Relaxed structures from a DFT study of Ni on Si's site at the Si core of the Frank partial of vacancy type in SiC (P63mc)

They can include metastable forms and reference structures, such as a clean host or a free molecule. Learned potentials proposed many of the starting structures, and made any amorphous part.

The defect in the dipole's cell (C360NiSi359, charge +2), relaxed in r2SCAN:
720
Lattice="15.9459 -19.0004 0.0069 16.0182 19.0004 0.1043 0 0 12.3107" pbc="T T T"
C 15.934 -9.074 0.031
Si 19.47 -8.432 0.049
C 21.252 -8.989 0.052
C 14.192 -6.49 0.051
C 19.478 -6.545 0.072
Si 15.977 -5.932 0.068
Si 21.23 -5.86 0.072
C 16.023 -4.061 0.104
C 21.253 -3.996 0.095
C 10.705 -3.71 0.071
Si 17.786 -3.44 0.109
Si 12.546 -3.34 0.105
C 17.861 -1.566 0.147
Si 21.339 -0.937 0.146
C 8.991 2.876 0.117
Si 21.253 3.968 0.143
C 10.69 5.616 0.115
Si 7.118 5.755 0.065
C 21.28 5.829 0.111
C 16.01 5.934 0.122
Si 12.46 6.387 0.118
Si 17.771 6.572 0.114
C 7.128 7.662 0.063
C 12.466 8.266 0.096
C 17.768 8.463 0.091
Si 10.659 8.693 0.086
Si 15.992 9.083 0.09
C 10.658 10.581 0.066
C 12.685 -1.512 0.188
Si 10.982 -0.869 0.247
Si 16.123 -0.935 0.159
C 16.119 0.931 0.19
Si 19.502 1.549 0.204
Si 14.387 1.555 0.206
C 14.292 3.414 0.161
C 19.49 3.417 0.153
Si 10.739 3.761 0.152
Si 16.031 4.061 0.151
C 11.043 0.919 0.293
C 21.226 0.896 0.255
Si 9.235 1.049 0.397
Si 6.335 0.247 1.221
C 7.996 -3.327 1.402
C 2.631 -2.901 1.444
Si 4.458 -2.31 1.418
C 4.495 -0.356 1.35
Si 0.803 0.33 1.428
C 25.412 0.519 1.379
C 16.794 -16.749 1.471
C 18.623 -14.196 1.52
C 13.242 -14.035 1.503
Si 15.039 -13.483 1.515
Si 20.408 -13.512 1.547
C 15.044 -11.568 1.543
C 9.729 -11.114 1.52
Si 13.285 -10.827 1.537
C 7.944 -8.397 1.502
Si 11.512 -8.154 1.54
C 6.163 -5.681 1.476
Si 7.969 -5.237 1.46
C 30.914 -0.3 1.541
Si 27.274 0.531 1.48
C 6.352 2.29 1.475
Si 2.67 2.885 1.47
C 20.403 -11.584 1.573
Si 18.608 -10.993 1.561
C 18.597 -9.094 1.581
C 13.264 -8.935 1.556
C 23.922 -8.736 1.6
Si 16.827 -8.457 1.577
Si 22.116 -8.296 1.595
C 16.839 -6.568 1.604
C 22.117 -6.42 1.61
C 11.516 -6.27 1.558
Si 18.603 -5.938 1.613
Si 13.336 -5.836 1.592
Si 23.858 -5.691 1.603
C 18.637 -4.066 1.641
C 13.392 -3.984 1.639
C 23.846 -3.835 1.598
Si 15.177 -3.42 1.649
Si 20.383 -3.408 1.64
Si 9.812 -3.022 1.614
Si 25.485 -3.025 1.578
C 29.113 -2.917 1.567
Ni 23.738 -0.408 1.587
C 27.399 2.528 1.568
Si 29.215 3.036 1.579
Si 8.037 3.32 1.629
Si 23.889 3.759 1.587
C 8.031 5.226 1.616
C 23.934 5.61 1.599
Si 25.754 5.986 1.604
Si 9.779 6.109 1.645
Si 20.418 6.496 1.644
C 9.797 7.993 1.627
Si 7.981 8.383 1.604
C 15.121 8.43 1.633
C 20.419 8.38 1.622
Si 23.994 8.711 1.611
Si 13.328 8.953 1.63
Si 18.657 9.073 1.625
C 13.315 10.857 1.607
C 18.642 10.973 1.606
Si 11.508 11.312 1.601
Si 22.201 11.405 1.603
Si 16.859 11.635 1.604
C 11.487 13.246 1.588
C 16.843 13.558 1.583
Si 13.223 14.106 1.58
Si 18.641 14.171 1.576
Si 14.985 16.763 1.556
C 15.269 -1.554 1.697
C 20.467 -1.548 1.684
Si 13.547 -0.915 1.725
Si 18.713 -0.941 1.691
C 18.686 0.925 1.746
Si 16.949 1.564 1.729
C 11.679 3.327 1.704
C 22.111 3.29 1.683
C 16.893 3.44 1.694
Si 13.412 3.998 1.695
Si 18.639 4.056 1.688
C 13.371 5.849 1.662
C 18.641 5.929 1.657
Si 15.126 6.543 1.657
C 9.932 -1.181 1.817
C 13.565 0.928 1.755
Si 22.091 1.443 1.813
Si 11.831 1.514 1.807
C 8.762 -0.102 2.065
C 7.302 -0.571 2.579
Si 7.178 -2.527 2.896
Si 3.566 0.311 2.921
Si 24.695 1.192 2.942
C 14.06 -16.686 3.01
Si 15.888 -16.091 3.017
C 15.921 -14.169 3.048
Si 12.385 -13.304 3.047
Si 8.846 -7.86 3.04
C 8.831 -5.958 3.018
Si 5.312 -4.956 3.007
C 5.345 -3.006 2.967
C 1.728 -0.322 2.958
C 3.593 2.241 3
Si 5.403 2.917 3.025
Si 17.718 -13.551 3.063
C 17.72 -11.634 3.093
C 12.381 -11.392 3.072
Si 15.943 -10.968 3.088
Si 21.264 -10.878 3.12
Si 10.636 -10.579 3.062
C 15.934 -9.074 3.109
C 21.252 -8.989 3.127
C 10.598 -8.686 3.071
Si 14.176 -8.369 3.102
Si 19.47 -8.432 3.126
Si 24.792 -8.032 3.139
C 14.192 -6.49 3.129
C 19.476 -6.545 3.149
C 24.789 -6.153 3.135
Si 15.977 -5.932 3.146
Si 10.659 -5.58 3.097
Si 26.497 -5.26 3.127
C 10.705 -3.71 3.149
Si 22.968 -3.277 3.135
C 26.458 -3.233 3.108
Si 28.181 -2.29 3.098
C 28.105 -0.258 3.056
Si 29.995 0.367 3.082
C 24.693 3.036 3.109
Si 26.562 3.31 3.117
C 5.387 4.876 3.078
C 26.599 5.229 3.141
Si 7.118 5.756 3.142
Si 23.079 6.311 3.144
C 7.128 7.662 3.141
C 23.078 8.188 3.148
C 10.659 10.581 3.14
C 21.304 10.838 3.143
C 15.973 10.987 3.146
Si 14.175 11.563 3.142
Si 19.539 11.581 3.141
C 14.147 13.506 3.121
C 19.528 13.504 3.12
Si 15.933 14.192 3.118
C 15.909 16.122 3.097
Si 17.734 16.752 3.086
Si 21.227 -5.86 3.154
C 16.023 -4.061 3.183
C 21.245 -3.998 3.17
Si 17.785 -3.44 3.187
Si 12.546 -3.34 3.183
C 17.859 -1.566 3.228
C 23.074 -1.415 3.156
Si 16.123 -0.936 3.238
Si 21.31 -0.923 3.248
C 8.991 2.876 3.195
C 14.292 3.414 3.239
C 19.494 3.419 3.229
Si 10.738 3.761 3.23
Si 21.259 3.962 3.224
Si 16.032 4.061 3.229
C 10.69 5.616 3.192
C 21.283 5.825 3.178
C 16.01 5.934 3.2
Si 12.46 6.387 3.196
Si 17.771 6.572 3.192
C 12.466 8.266 3.173
C 17.768 8.463 3.168
Si 10.659 8.693 3.163
Si 21.323 8.946 3.156
Si 15.992 9.083 3.168
C 12.684 -1.512 3.265
Si 10.982 -0.869 3.325
C 16.12 0.93 3.269
Si 14.387 1.555 3.284
Si 19.531 1.555 3.291
C 11.043 0.919 3.37
C 21.281 0.913 3.366
Si 9.235 1.049 3.474
Si 6.334 0.247 4.299
C 4.495 -0.356 4.428
C 16.793 -16.749 4.55
Si 7.968 -5.238 4.538
C 7.996 -3.327 4.48
C 2.631 -2.901 4.522
Si 4.457 -2.311 4.496
Si 0.801 0.329 4.508
C 25.344 0.415 4.514
Si 2.669 2.884 4.548
C 18.623 -14.197 4.598
C 13.239 -14.039 4.581
Si 15.037 -13.486 4.592
Si 20.408 -13.512 4.624
C 15.043 -11.57 4.621
C 9.731 -11.109 4.598
Si 18.608 -10.993 4.639
Si 13.286 -10.826 4.615
C 13.264 -8.934 4.633
C 7.944 -8.396 4.579
Si 11.512 -8.154 4.617
C 11.516 -6.27 4.635
C 6.163 -5.681 4.554
C 29.109 -2.921 4.64
Si 24.204 -1.087 4.624
C 30.912 -0.301 4.623
Si 27.245 0.523 4.595
C 6.352 2.29 4.553
C 27.384 2.513 4.65
Si 14.981 16.761 4.633
C 20.404 -11.584 4.65
C 18.597 -9.095 4.658
C 23.923 -8.737 4.676
Si 16.827 -8.457 4.655
Si 22.114 -8.301 4.673
C 16.839 -6.568 4.682
C 22.112 -6.433 4.687
Si 18.603 -5.939 4.691
Si 13.336 -5.836 4.67
Si 23.852 -5.7 4.679
C 18.637 -4.066 4.719
C 13.392 -3.985 4.717
C 23.832 -3.88 4.668
Si 15.176 -3.42 4.728
Si 20.384 -3.407 4.72
Si 9.811 -3.022 4.691
Si 25.47 -2.955 4.682
Si 29.204 3.029 4.658
Si 8.037 3.32 4.707
Si 23.881 3.781 4.669
C 8.031 5.226 4.694
C 23.938 5.627 4.671
C 13.371 5.849 4.739
C 18.642 5.929 4.734
Si 25.757 5.993 4.685
Si 9.779 6.109 4.723
Si 15.126 6.543 4.735
Si 20.419 6.496 4.718
C 9.797 7.993 4.705
Si 7.982 8.383 4.682
C 15.121 8.43 4.711
C 20.42 8.38 4.697
Si 23.995 8.713 4.687
Si 13.328 8.953 4.708
Si 18.657 9.073 4.702
C 13.314 10.858 4.684
C 18.642 10.973 4.684
Si 11.506 11.315 4.674
Si 22.201 11.406 4.68
Si 16.859 11.634 4.681
C 11.487 13.25 4.655
C 16.842 13.558 4.66
Si 13.221 14.105 4.655
Si 18.64 14.171 4.654
C 15.268 -1.555 4.775
C 20.456 -1.547 4.777
Si 13.546 -0.915 4.803
Si 18.708 -0.94 4.775
C 13.564 0.928 4.832
C 18.695 0.926 4.821
Si 16.956 1.565 4.805
C 11.679 3.327 4.781
C 22.098 3.342 4.77
C 16.895 3.44 4.77
Si 13.412 3.998 4.773
Si 18.642 4.055 4.766
C 9.932 -1.182 4.894
Si 11.831 1.515 4.884
Si 22.184 1.499 4.946
C 8.762 -0.102 5.142
C 7.302 -0.572 5.657
Si 24.507 1.262 5.948
C 5.345 -3.006 6.045
Si 7.177 -2.527 5.973
C 1.727 -0.323 6.036
Si 3.565 0.311 5.999
C 14.053 -16.691 6.088
Si 15.883 -16.094 6.095
C 15.919 -14.171 6.126
Si 17.716 -13.552 6.14
Si 12.387 -13.3 6.125
C 12.385 -11.388 6.15
Si 10.638 -10.576 6.14
C 10.599 -8.684 6.149
Si 8.846 -7.86 6.118
C 8.831 -5.958 6.095
Si 5.311 -4.956 6.085
C 28.096 -0.27 6.141
C 3.592 2.24 6.078
Si 5.403 2.917 6.103
C 17.719 -11.635 6.171
Si 15.943 -10.969 6.165
Si 21.264 -10.88 6.198
C 15.934 -9.074 6.187
C 21.251 -8.993 6.206
Si 14.176 -8.369 6.179
Si 19.47 -8.433 6.204
Si 24.796 -8.031 6.216
C 14.191 -6.491 6.206
C 19.477 -6.546 6.227
C 24.796 -6.157 6.211
Si 15.977 -5.932 6.224
Si 21.229 -5.865 6.23
Si 10.659 -5.58 6.174
Si 26.514 -5.251 6.212
C 21.246 -3.999 6.249
C 10.705 -3.71 6.226
Si 22.981 -3.313 6.215
C 26.49 -3.319 6.2
Si 28.167 -2.322 6.182
C 23.145 -1.419 6.199
Si 29.983 0.359 6.163
C 24.708 3.081 6.186
Si 26.556 3.321 6.198
C 5.387 4.876 6.156
C 26.607 5.24 6.218
Si 7.118 5.755 6.22
Si 23.078 6.318 6.221
C 7.129 7.661 6.218
C 23.079 8.193 6.225
C 17.769 8.463 6.245
Si 10.661 8.694 6.24
Si 21.323 8.947 6.233
Si 15.992 9.083 6.245
C 10.662 10.579 6.217
C 21.303 10.839 6.221
C 15.973 10.986 6.224
Si 14.175 11.561 6.219
Si 19.538 11.582 6.219
C 14.144 13.504 6.198
C 19.528 13.504 6.197
Si 15.93 14.191 6.195
C 15.906 16.12 6.175
Si 17.732 16.751 6.163
C 16.023 -4.061 6.26
Si 17.785 -3.44 6.265
Si 12.545 -3.341 6.26
C 17.856 -1.566 6.308
C 12.684 -1.512 6.343
Si 16.121 -0.935 6.317
Si 21.345 -0.918 6.308
C 16.122 0.931 6.344
C 8.991 2.876 6.272
C 14.293 3.414 6.316
C 19.493 3.418 6.308
Si 10.738 3.761 6.308
Si 21.251 3.981 6.301
Si 16.033 4.061 6.306
C 10.69 5.616 6.27
C 21.279 5.841 6.261
C 16.011 5.934 6.277
Si 12.46 6.386 6.273
Si 17.772 6.572 6.269
C 12.468 8.264 6.251
Si 10.982 -0.869 6.402
C 11.042 0.919 6.448
C 21.279 0.912 6.443
Si 19.54 1.55 6.369
Si 14.389 1.555 6.36
Si 9.235 1.049 6.552
Si 6.335 0.246 7.377
C 4.495 -0.356 7.505
C 25.271 0.45 7.534
C 16.791 -16.751 7.627
C 6.163 -5.681 7.632
Si 7.968 -5.238 7.616
C 7.996 -3.328 7.557
C 2.63 -2.902 7.6
Si 4.457 -2.311 7.573
Si 0.799 0.327 7.585
C 6.352 2.29 7.631
Si 2.668 2.883 7.626
C 18.622 -14.197 7.675
C 13.238 -14.04 7.658
Si 15.036 -13.487 7.67
Si 20.407 -13.513 7.702
C 15.043 -11.571 7.699
C 20.403 -11.585 7.728
C 9.732 -11.106 7.675
Si 18.607 -10.994 7.717
Si 13.286 -10.825 7.693
C 18.597 -9.095 7.736
C 13.264 -8.933 7.711
Si 16.827 -8.458 7.733
C 7.943 -8.395 7.657
Si 22.116 -8.303 7.75
Si 11.512 -8.153 7.695
C 11.516 -6.269 7.713
Si 13.336 -5.836 7.748
Si 25.491 -2.969 7.745
C 29.113 -2.928 7.724
Si 24.221 -1.102 7.703
C 30.908 -0.304 7.701
Si 27.201 0.53 7.651
C 27.375 2.516 7.726
Si 29.197 3.027 7.735
Si 23.883 3.791 7.743
C 23.937 5.636 7.749
C 11.494 13.227 7.741
C 16.84 13.558 7.738
Si 13.219 14.097 7.736
Si 18.639 14.171 7.732
Si 14.978 16.758 7.712
C 23.924 -8.739 7.754
C 16.84 -6.568 7.759
C 22.115 -6.435 7.764
Si 18.604 -5.938 7.769
Si 23.859 -5.707 7.754
C 18.639 -4.065 7.797
C 13.392 -3.985 7.795
C 23.84 -3.888 7.751
Si 15.177 -3.421 7.805
Si 20.387 -3.407 7.796
Si 9.811 -3.022 7.769
C 20.477 -1.547 7.837
Si 18.719 -0.94 7.846
Si 8.037 3.32 7.785
C 16.894 3.44 7.849
C 22.097 3.35 7.843
Si 13.413 3.998 7.85
Si 18.641 4.055 7.842
C 8.031 5.226 7.772
C 13.372 5.848 7.817
C 18.642 5.929 7.812
Si 25.758 5.997 7.761
Si 9.779 6.11 7.801
Si 15.127 6.542 7.812
Si 20.417 6.502 7.798
C 9.799 7.993 7.782
Si 7.983 8.383 7.759
C 15.123 8.428 7.789
C 20.419 8.384 7.777
Si 23.995 8.714 7.766
Si 13.331 8.951 7.785
Si 18.656 9.075 7.78
C 13.319 10.852 7.762
C 18.641 10.974 7.762
Si 11.511 11.31 7.755
Si 22.201 11.406 7.758
Si 16.858 11.634 7.759
C 15.267 -1.555 7.853
Si 13.545 -0.915 7.88
C 13.564 0.928 7.909
C 18.691 0.925 7.896
Si 16.954 1.564 7.881
C 11.679 3.327 7.859
C 9.932 -1.182 7.972
Si 11.831 1.515 7.961
Si 22.168 1.506 8.024
C 8.762 -0.102 8.22
C 7.302 -0.572 8.735
Si 24.482 1.265 9.01
C 5.345 -3.006 9.122
Si 7.177 -2.527 9.051
C 1.729 -0.323 9.112
Si 3.566 0.31 9.076
C 14.05 -16.692 9.164
Si 15.881 -16.094 9.171
C 15.918 -14.172 9.204
Si 17.716 -13.552 9.218
Si 12.386 -13.301 9.202
C 17.719 -11.635 9.249
C 12.384 -11.388 9.227
Si 15.943 -10.969 9.243
Si 10.638 -10.576 9.218
C 10.599 -8.684 9.228
Si 8.846 -7.86 9.197
C 8.831 -5.958 9.173
Si 5.311 -4.956 9.163
C 28.068 -0.27 9.208
Si 29.974 0.36 9.235
C 3.592 2.24 9.155
Si 5.403 2.917 9.18
C 5.387 4.876 9.233
Si 17.732 16.751 9.241
Si 21.264 -10.88 9.276
C 15.934 -9.075 9.265
C 21.251 -8.993 9.284
Si 14.176 -8.369 9.257
Si 19.47 -8.434 9.281
Si 24.796 -8.033 9.294
C 14.192 -6.49 9.284
C 19.477 -6.546 9.304
C 24.797 -6.162 9.292
Si 15.977 -5.932 9.302
Si 21.23 -5.866 9.305
Si 10.659 -5.58 9.252
Si 26.515 -5.255 9.285
C 16.024 -4.061 9.338
C 21.247 -4.002 9.325
C 10.705 -3.71 9.304
Si 17.787 -3.441 9.342
Si 12.545 -3.34 9.338
Si 22.982 -3.316 9.288
C 26.493 -3.327 9.279
Si 28.163 -2.323 9.257
C 23.141 -1.42 9.259
C 8.991 2.876 9.35
C 24.703 3.081 9.262
Si 26.551 3.319 9.274
C 26.605 5.239 9.295
C 10.69 5.616 9.348
Si 7.118 5.755 9.298
C 21.279 5.842 9.34
Si 23.078 6.319 9.3
Si 17.772 6.572 9.347
C 7.129 7.661 9.296
C 23.078 8.193 9.304
C 12.469 8.264 9.329
C 17.769 8.463 9.324
Si 10.662 8.693 9.319
Si 21.323 8.947 9.313
Si 15.992 9.082 9.323
C 10.663 10.578 9.299
C 21.303 10.839 9.3
C 15.973 10.986 9.302
Si 14.175 11.561 9.297
Si 19.538 11.582 9.297
C 14.144 13.502 9.28
C 19.528 13.504 9.275
Si 15.93 14.19 9.274
C 15.907 16.119 9.253
C 17.862 -1.567 9.38
C 12.684 -1.512 9.421
Si 16.124 -0.936 9.392
Si 21.344 -0.922 9.379
C 16.117 0.93 9.419
Si 19.527 1.55 9.444
Si 14.386 1.554 9.437
C 14.292 3.414 9.394
C 19.492 3.418 9.387
Si 10.739 3.761 9.385
Si 21.25 3.984 9.373
Si 16.032 4.061 9.384
C 16.01 5.934 9.355
Si 12.461 6.386 9.351
Si 10.982 -0.869 9.48
C 11.043 0.919 9.525
C 21.263 0.908 9.517
Si 9.235 1.049 9.63
Si 6.335 0.247 10.454
C 7.996 -3.327 10.635
C 4.496 -0.356 10.583
C 25.257 0.442 10.601
C 16.793 -16.75 10.703
C 13.237 -14.041 10.736
Si 15.035 -13.487 10.747
C 7.943 -8.397 10.736
C 6.163 -5.681 10.709
Si 7.968 -5.237 10.694
C 2.631 -2.902 10.677
Si 4.458 -2.311 10.651
Si 0.802 0.328 10.659
Si 27.198 0.532 10.725
C 6.352 2.29 10.708
Si 2.669 2.884 10.702
C 18.623 -14.197 10.753
Si 20.408 -13.512 10.78
C 15.043 -11.571 10.777
C 20.404 -11.584 10.807
C 9.731 -11.109 10.753
Si 18.608 -10.993 10.794
Si 13.286 -10.826 10.77
C 18.597 -9.095 10.814
C 13.264 -8.934 10.789
C 23.923 -8.737 10.833
Si 16.827 -8.457 10.81
Si 22.114 -8.301 10.827
Si 11.512 -8.154 10.773
C 16.84 -6.568 10.837
C 22.113 -6.434 10.842
C 11.516 -6.269 10.791
Si 18.604 -5.939 10.846
Si 13.336 -5.836 10.826
Si 23.855 -5.706 10.827
C 23.839 -3.888 10.829
Si 9.812 -3.022 10.847
Si 25.476 -2.962 10.798
C 29.11 -2.923 10.803
Si 24.199 -1.1 10.784
C 30.913 -0.302 10.771
C 27.373 2.512 10.803
Si 29.197 3.026 10.812
Si 23.884 3.782 10.819
C 8.031 5.226 10.85
C 23.936 5.628 10.829
Si 25.757 5.994 10.837
Si 7.982 8.383 10.838
Si 23.995 8.712 10.845
C 13.315 10.857 10.841
C 18.642 10.974 10.84
Si 11.507 11.313 10.837
Si 22.201 11.406 10.836
Si 16.859 11.634 10.837
C 11.487 13.247 10.83
C 16.842 13.558 10.816
Si 13.221 14.103 10.816
Si 18.64 14.171 10.809
Si 14.981 16.76 10.788
C 18.639 -4.066 10.875
C 13.392 -3.984 10.872
Si 15.177 -3.42 10.882
Si 20.389 -3.412 10.872
C 15.269 -1.554 10.929
C 20.474 -1.554 10.907
Si 18.716 -0.942 10.923
Si 8.037 3.32 10.862
C 11.679 3.327 10.937
C 22.096 3.344 10.918
C 16.893 3.44 10.926
Si 13.412 3.998 10.928
Si 18.64 4.056 10.92
C 13.372 5.849 10.895
C 18.641 5.929 10.89
Si 9.779 6.109 10.878
Si 15.126 6.543 10.89
Si 20.418 6.498 10.878
C 9.798 7.993 10.86
C 15.121 8.43 10.867
C 20.419 8.381 10.857
Si 13.329 8.952 10.863
Si 18.657 9.074 10.859
C 9.932 -1.181 11.05
Si 13.547 -0.914 10.957
C 13.565 0.928 10.987
C 18.677 0.923 10.968
Si 11.831 1.515 11.039
Si 16.945 1.563 10.957
Si 22.133 1.506 11.085
C 8.762 -0.102 11.298
C 7.303 -0.571 11.812
Si 7.178 -2.527 12.129
Si 24.509 1.239 12.107
C 14.058 -16.688 12.24
Si 15.887 -16.092 12.248
Si 5.312 -4.956 12.24
C 5.346 -3.006 12.2
C 1.728 -0.322 12.189
Si 3.566 0.311 12.154
C 3.593 2.241 12.233
C 15.92 -14.169 12.281
Si 17.717 -13.551 12.295
Si 12.385 -13.302 12.279
C 17.719 -11.634 12.326
C 12.383 -11.39 12.305
Si 15.943 -10.968 12.32
Si 10.636 -10.579 12.295
C 10.599 -8.686 12.306
Si 14.176 -8.369 12.335
Si 8.846 -7.86 12.274
C 8.831 -5.958 12.251
Si 10.659 -5.58 12.33
Si 28.183 -2.291 12.335
C 23.141 -1.438 12.317
C 28.11 -0.263 12.272
Si 29.994 0.365 12.305
Si 5.403 2.917 12.257
C 24.706 3.065 12.344
C 5.387 4.876 12.311
C 15.909 16.121 12.33
Si 17.734 16.752 12.318
Si 21.264 -10.878 12.354
Si 24.792 -8.032 12.374
C 24.788 -6.151 12.375
Si 26.499 -5.263 12.371
Si 22.986 -3.285 12.362
C 26.462 -3.239 12.365
Si 26.557 3.313 12.353
C 26.603 5.234 12.372
Si 23.079 6.31 12.379
C 23.078 8.187 12.383
Si 21.323 8.946 12.391
C 21.304 10.838 12.377
C 15.973 10.987 12.38
Si 14.175 11.563 12.375
Si 19.539 11.581 12.375
C 14.146 13.505 12.357
C 19.528 13.504 12.353
Si 15.933 14.192 12.352
